Simulation summary

| compound | space group | system | method | result |
|---|---|---|---|---|
| Zn$_{2}$Rb$_{2}$AsP | P-3m1 | 2:2 superlattice | PET-MAD-S 1.6+D3(BJ) (machine-learned potential) | shear modulus (Hill average) 28.09 GPa; Young's modulus (Hill average) 67.94 GPa; Poisson's ratio (Hill average) 0.209; longitudinal speed of sound in a polycrystal 4.234 km/s; transverse speed of sound in a polycrystal 2.567 km/s; elastic Debye temperature 283.4 K |
| Nb-Ir-Ni compound NbIrNi$_{4}$ | F-43m | - | PBEsol | energy of formation -0.3 eV per atom |
| barium strontium gold silicide (BaSrAu$_{2}$Si$_{2}$) | P-6m2 | 4:4 superlattice | PBEsol | energy of formation -0.6 eV per atom |
| Ca-Cd-Pb compound Ca$_{4}$CdPb$_{2}$ | R-3m | - | r2SCAN+rVV10 | calculated band gap 0.0 eV |